SOGGA run on MnFe3Ni in I4mm, (110) surface, 7.9 Å film finished: near-Fermi-level density of states (DOS, window half-width ≈ 0.2 eV) = 1.468 states/eV per atom, spin polarization near EF = -18.87 %, largest local magnetic moment (spin contribution) = 2.772 Bohr magnetons
r2SCAN run on L21 FeCo2Si, Li substitutional on Fe (LiFe), 1 in 8 finished: near-Fermi-level density of states (DOS, window half-width ≈ 0.4 eV) = 0.186 states/eV per atom, net magnetic moment of the simulation cell (spin only) = 41 Bohr magnetons, largest local magnetic moment (spin contribution) = 3.019 Bohr magnetons
WC run on Pt3Au in Pmmm, (110) surface, 6.9 Å film finished: calculated band gap = 0.00 eV
HSE06 run on MnNi2Ga3 in P4/mmm, (110) surface, 3.9 Å film (remark: doubtful: it includes the strain energy of another functional's geometry) finished: surface energy = 1.12 J m⁻²
PBEsol run on Pt7Sc3Si4 in P-1, no. 2, Nb substitutional on Sc (NbSc) (16-fold site), 1 in 6 finished: substitutional energy = 1.93 eV
PBEsol run on HgZn3Te4 in Cm finished: E_form = -0.33 eV per atom
r2SCAN+rVV10+SOC run on ordered SrAg2Sn0.5Ge1.5 in C222, no. 21, Pb substitutional on Ag (PbAg) (site 1 of 3), 1 in 12 (remark: doubtful: it includes the strain energy of another functional's geometry) finished: substitutional energy = 0.09 eV
PBEsol run on AuK4Cl3 in Pm-3m, no. 221, S substitutional on Cl (SCl), 1 in 12 finished: net magnetic moment of the simulation cell (spin only) = 1 Bohr magnetons, largest local magnetic moment (spin contribution) = 0.754 Bohr magnetons
HSE06 run on TlSrO2Br in P21/m, no. 11, (010)-oriented surface, 6.5 Å film finished: mean NN distance = 2.279 Å, film thickness measured between the outermost atomic centers = 4.709 Å, min. internuclear distance = 1.976 Å
r2SCAN run on K2CaSn2S4 in C2/m, (100) surface, 13.0 Å film finished: calculated lowest direct band-gap energy E_dir = 1.526 eV
r2SCAN+D3(BJ)-ATM run on InWBa2O6 in Fm-3m, no. 225, Cs substitutional on Ba (CsBa), 1 in 8 finished: near-Fermi-level density of states (DOS, window half-width ≈ 0.4 eV) = 0.547 states/eV per atom
PET-MAD-S 1.6 (machine-learned potential) run on WIrRhAl in I4/mmm finished: Hill-averaged shear modulus GH = 142.1 GPa, E_VRH = 352.6 GPa, ω_max(Γ) of the simulation cell = 383.7 1/cm, enthalpy of mixing ΔH_mix from the P4/mmm end members WRh2Al and WIr2Al = -15.27 meV atom⁻¹, νH = 0.241, polycrystalline longitudinal elastic wave velocity vl = 5.288 km/s